| crystal | space group | method | result |
|---|---|---|---|
| MgPd3Cu2 | P-3m1 | PBEsol | c33 274.1 GPa; c44 48.26 GPa; Poisson's ratio νH in the Hill approximation 0.341; longitudinal sound velocity vl (polycrystalline) 4.891 km s⁻¹; transverse elastic wave velocity in the polycrystal 2.405 km s⁻¹; θD from elastic constants 336.7 K |
| Nb3Al2 | P4/mbm, tetragonal | PBEsol | c33 262.5 GPa; c44 124.0 GPa; Poisson's ratio νH in the Hill approximation 0.246; longitudinal sound velocity vl (polycrystalline) 6.779 km s⁻¹; transverse elastic wave velocity in the polycrystal 3.932 km s⁻¹; θD from elastic constants 507.2 K |
| V4ZnC2S | P-6m2, hexagonal | PBEsol | c33 290.8 GPa; c44 132.3 GPa; Poisson's ratio νH in the Hill approximation 0.229; longitudinal sound velocity vl (polycrystalline) 7.690 km s⁻¹; transverse elastic wave velocity in the polycrystal 4.559 km s⁻¹; θD from elastic constants 670.7 K |
| CaTi2In4 | I4/mmm, tetragonal | PBEsol | c33 117.9 GPa; c44 48.73 GPa; largest normal-mode wavenumber at the simulation cell's Brillouin-zone center 207.7 1/cm; Poisson's ratio νH in the Hill approximation 0.260; longitudinal sound velocity vl (polycrystalline) 4.527 km s⁻¹; transverse elastic wave velocity in the polycrystal 2.577 km s⁻¹ |
| Mg2CoSn | P63/mmc, hexagonal | PBEsol | c33 110.8 GPa; c44 48.93 GPa; Poisson's ratio νH in the Hill approximation 0.264; longitudinal sound velocity vl (polycrystalline) 5.154 km s⁻¹; transverse elastic wave velocity in the polycrystal 2.918 km s⁻¹; θD from elastic constants 369.7 K |
| Sr4Sb2N | I4/mmm, tetragonal | PBEsol | c33 78.78 GPa; c44 15.88 GPa; Poisson's ratio νH in the Hill approximation 0.282; longitudinal sound velocity vl (polycrystalline) 3.846 km s⁻¹; transverse elastic wave velocity in the polycrystal 2.117 km s⁻¹; θD from elastic constants 225.3 K |
| HgB2C8N8 | P-3m1, trigonal | rVV10 | c33 31.69 GPa; c44 4.93 GPa; Poisson's ratio νH in the Hill approximation 0.356 |
| Ca3WN3 | P63/m, hexagonal | r2SCAN | c33 137.7 GPa; c44 46.01 GPa; Poisson's ratio νH in the Hill approximation 0.274; longitudinal sound velocity vl (polycrystalline) 4.820 km s⁻¹; transverse elastic wave velocity in the polycrystal 2.689 km s⁻¹; θD from elastic constants 341.8 K |
| RuPb2 | I4/mcm, tetragonal | PBEsol | c33 158.2 GPa; c44 43.10 GPa; largest normal-mode wavenumber at the simulation cell's Brillouin-zone center 180.2 1/cm; Poisson's ratio νH in the Hill approximation 0.310; longitudinal sound velocity vl (polycrystalline) 3.556 km s⁻¹; transverse elastic wave velocity in the polycrystal 1.866 km s⁻¹ |
| WMo6 | I4/mmm, tetragonal | PBEsol | c33 504.0 GPa; c44 112.0 GPa; Poisson's ratio νH in the Hill approximation 0.302; longitudinal sound velocity vl (polycrystalline) 6.267 km s⁻¹; transverse elastic wave velocity in the polycrystal 3.336 km s⁻¹; θD from elastic constants 446.3 K |
| Sr2PdGa3 | P-6m2, hexagonal | PBEsol | c33 47.56 GPa; c44 26.01 GPa; Poisson's ratio νH in the Hill approximation 0.281; longitudinal sound velocity vl (polycrystalline) 3.880 km s⁻¹; transverse elastic wave velocity in the polycrystal 2.142 km s⁻¹; θD from elastic constants 244.6 K |
| Zr5C4 | R-3m | PBEsol | c33 302.1 GPa; c44 9.00 GPa; Poisson's ratio νH in the Hill approximation 0.394 |
| Sr2SbBr | I41/amd | r2SCAN | c33 34.20 GPa; c44 13.13 GPa; Poisson's ratio νH in the Hill approximation 0.230; longitudinal sound velocity vl (polycrystalline) 3.410 km s⁻¹; transverse elastic wave velocity in the polycrystal 2.020 km s⁻¹; θD from elastic constants 200.6 K |
| Pt3TeSe5 | R3, rhombohedral | rVV10 | c33 42.24 GPa; c44 25.27 GPa; Poisson's ratio νH in the Hill approximation 0.266 |
| Y5PtZn4 | P4/mmm, tetragonal | PBEsol | c33 101.6 GPa; c44 46.04 GPa; Poisson's ratio νH in the Hill approximation 0.286; longitudinal sound velocity vl (polycrystalline) 4.228 km s⁻¹; transverse elastic wave velocity in the polycrystal 2.314 km s⁻¹; θD from elastic constants 276.1 K |
| MgYAu2 | P4/mmm, tetragonal | HSE06 | c33 123.7 GPa; c44 34.78 GPa; Poisson's ratio νH in the Hill approximation 0.320; longitudinal sound velocity vl (polycrystalline) 3.494 km s⁻¹; transverse elastic wave velocity in the polycrystal 1.798 km s⁻¹; θD from elastic constants 218.7 K |
| VTa2NbC4 | R3m, rhombohedral | PBEsol | c33 565.4 GPa; c44 257.3 GPa; Poisson's ratio νH in the Hill approximation 0.224; longitudinal sound velocity vl (polycrystalline) 7.533 km s⁻¹; transverse elastic wave velocity in the polycrystal 4.490 km s⁻¹; θD from elastic constants 677.2 K |
| Ta2RuCoSi2 | R-3m, rhombohedral | PBEsol | c33 281.4 GPa; c44 99.45 GPa; Poisson's ratio νH in the Hill approximation 0.405 |
| Co2PtPdSi2 | P4mm, tetragonal | PBEsol | c33 360.1 GPa; c44 65.71 GPa; Poisson's ratio νH in the Hill approximation 0.358 |
| Sc3RuGa2Zn3 | P-62m, hexagonal | r2SCAN | c33 126.8 GPa; c44 53.51 GPa; Poisson's ratio νH in the Hill approximation 0.340; longitudinal sound velocity vl (polycrystalline) 4.828 km s⁻¹; transverse elastic wave velocity in the polycrystal 2.380 km s⁻¹; θD from elastic constants 307.8 K |
| UMn4P2 | P42/mnm, tetragonal | PBEsol | c33 371.1 GPa; c44 126.0 GPa; Poisson's ratio νH in the Hill approximation 0.359 |
| Ta3AsP2 | P-6m2, hexagonal | PBEsol | c33 423.8 GPa; c44 208.1 GPa; Poisson's ratio νH in the Hill approximation 0.243; longitudinal sound velocity vl (polycrystalline) 5.650 km s⁻¹; transverse elastic wave velocity in the polycrystal 3.291 km s⁻¹; θD from elastic constants 431.7 K |
| HfCo2P2 | P-3m1, trigonal | PBEsol | c33 301.4 GPa; c44 100.5 GPa; Poisson's ratio νH in the Hill approximation 0.310; longitudinal sound velocity vl (polycrystalline) 5.936 km s⁻¹; transverse elastic wave velocity in the polycrystal 3.112 km s⁻¹; θD from elastic constants 435.4 K |
| BaMgGa3 | I-4m2, tetragonal | PBEsol | c33 77.59 GPa; c44 45.26 GPa; Poisson's ratio νH in the Hill approximation 0.223; longitudinal sound velocity vl (polycrystalline) 4.113 km s⁻¹; transverse elastic wave velocity in the polycrystal 2.457 km s⁻¹; θD from elastic constants 284.6 K |